InGa2N2As (P3m1), neutral As(In) (site 1 of 2), 48-atom cell by LDA (remark: doubtful) → net spin moment of the cell 0.001 μB
RuAl2 (I4/mmm), Nb substituting for Al, 1 in 18 by PBEsol (remark: doubtful) → net spin moment of the cell 0.448 μB, largest spin moment on one atom 0.104 μB
AgGaPtO4 (Imma), Mn(Ag), 1 in 4 by SOGGA11 (remark: doubtful: the moment doesn't fit the electron count, so bands are partly filled on this k-mesh) → net spin moment of the cell 4.263 μB, largest spin moment on one atom 4.385 μB
Cd2Zn2Se3Te (R3m), Cu(Cd) (site 1 of 2), 1 in 8 by r2SCAN+D3(BJ) (remark: doubtful: the moment doesn't fit the electron count, so bands are partly filled on this k-mesh) → net spin moment of the cell 0.556 μB, largest spin moment on one atom 0.228 μB
CuAl7 (P4/mmm), Mn(Cu), 1 in 8 by HSE06 (remark: doubtful) → net spin moment of the cell 4.052 μB
Cd7HgS6Se2 (P3m1), P(Se) (next to 4 Cd), 1 in 6 by r2SCAN (remark: doubtful) → net spin moment of the cell 0.195 μB, largest spin moment on one atom 0.058 μB
Ga2AlAs2Sb (Pm), neutral Vac(As) (site 4 of 4), 24-atom cell by PBE0 (remark: doubtful) → net spin moment of the cell 0.000 μB, largest spin moment on one atom 0.000 μB
huebnerite manganese tungstate, neutral Vac(W), 24-atom cell by PBEsol → net spin moment of the cell 14 μB, largest spin moment on one atom 3.539 μB
ScGa3Al2N6 (R3), C(N) (site 2 of 4), 1 in 24 by LDA → net spin moment of the cell 1 μB, largest spin moment on one atom 0.445 μB
CaGeO3 perovskite (Pnma), Bi substituting for Ge, 1 in 8 by WC → net spin moment of the cell 0.988 μB, largest spin moment on one atom 0.165 μB
ilmenite cadmium metastannate (R-3), Ag(Sn), 12.5% Ag by r2SCAN+D3(BJ) → net spin moment of the cell 1 μB, largest spin moment on one atom 0.373 μB
vacancy-ordered double perovskite rubidium hexaiodotellurate (P4/mnc), neutral Vac(I) (5-fold site), 36-atom cell by LDA → net spin moment of the cell 1 μB, largest spin moment on one atom 0.516 μB
BaYBSe4 (P21/m), I substituting for Se (site 1 of 3), 1 in 16 by PBEsol → net spin moment of the cell 1 μB, largest spin moment on one atom 0.215 μB
YZnAsO (R-3m), neutral Vac(Y), 32-atom cell by HSE06 (remark: doubtful) → net spin moment of the cell 0.500 μB, largest spin moment on one atom 0.102 μB
RbK2SbBr6 (R3), S(Br) (site 2 of 2), 1 in 18 by LDA → net spin moment of the cell 1 μB, largest spin moment on one atom 0.201 μB
RbCrSnSe4 (Pm), In(Sn), 1 in 4 by PBEsol (remark: doubtful: the moment doesn't fit the electron count, so bands are partly filled on this k-mesh) → net spin moment of the cell 10.74 μB, largest spin moment on one atom 2.749 μB
Rb2MgFeH6 (P-3m1), neutral Fe(i), 60-atom cell by r2SCAN+rVV10 → net spin moment of the cell 4 μB, largest spin moment on one atom 2.519 μB
ScSbO4 (C2/c), neutral Vac(Sc), 24-atom cell by AM05 → net spin moment of the cell 3 μB, largest spin moment on one atom 0.631 μB
bismuth oxyselenide (I4/mmm), Zn(Bi), 1 in 10 by r2SCAN+D4 (remark: doubtful) → net spin moment of the cell 1 μB
K4BeAs2 (R-3m), neutral Be(As), 49-atom cell by r2SCAN+D3(BJ) → net spin moment of the cell 3 μB, largest spin moment on one atom 0.376 μB
copper molybdate-III, Re(Cu), 1 in 4 by WC (remark: not the ground state) → net spin moment of the cell 2 μB, largest spin moment on one atom 1.306 μB
Rb3NaRu2O8 (P-3m1), neutral Rb vacancy (6-fold site), 42-atom cell by r2SCAN → net spin moment of the cell 11 μB, largest spin moment on one atom 0.825 μB
AgCdAlTe3 (Cm), Co(Al), 1 in 6 by r2SCAN+rVV10 (remark: doubtful: the moment doesn't fit the electron count, so bands are partly filled on this k-mesh) → net spin moment of the cell 3.029 μB, largest spin moment on one atom 2.329 μB
wolframite-type nickel molybdate, Pd(Ni), 1 in 4 by PBEsol (remark: doubtful: the moment doesn't fit the electron count, so bands are partly filled on this k-mesh) → net spin moment of the cell 4.284 μB, largest spin moment on one atom 1.363 μB
magnesium aluminate (I41/amd), Fe(Mg), 1 in 4 by r2SCAN → net spin moment of the cell 4 μB, largest spin moment on one atom 3.567 μB
Bi3GaO6 (P21/c), N substituting for O (site 2 of 3), 1 in 24 by r2SCAN → net spin moment of the cell 1 μB, largest spin moment on one atom 0.386 μB
BaLaAuTe3 (Cmcm), neutral La(Au), 36-atom cell by r2SCAN+D3(BJ)-ATM (remark: doubtful: the moment doesn't fit the electron count, so bands are partly filled on this k-mesh) → net spin moment of the cell 1.5 μB, largest spin moment on one atom 0.384 μB
Ba2VO4 (P21/c), P substituting for O (site 3 of 4), 1 in 16 by r2SCAN → net spin moment of the cell 2.999 μB, largest spin moment on one atom 0.742 μB
wurtz-stannite MgCu2SiS4, Sb(S) (site 2 of 3), 1 in 16 by LDA (remark: doubtful: the moment doesn't fit the electron count, so bands are partly filled on this k-mesh) → net spin moment of the cell 0.533 μB, largest spin moment on one atom 0.092 μB
InAl3P2As2 (P3m1), Se substituting for P (next to 1 Al and 3 In), 1 in 18 by LDA (remark: doubtful: the moment doesn't fit the electron count, so bands are partly filled on this k-mesh) → net spin moment of the cell 0.540 μB, largest spin moment on one atom 0.007 μB
Mn2Al5 (R-3m), V substituting for Mn, 1 in 8 by PBEsol (remark: doubtful) → net spin moment of the cell 1.359 μB
Pt3NiO8, neutral Vac(Pt) in a sheet, 36-atom cell by AM05 (remark: doubtful) → net spin moment of the cell 1.974 μB